DFT results

At the DFT-r2SCAN level, 4H-AlN shows an avg. on-site spring constant k of Al of 353 N/m and an avg. on-site spring constant k of N of 348 N/m.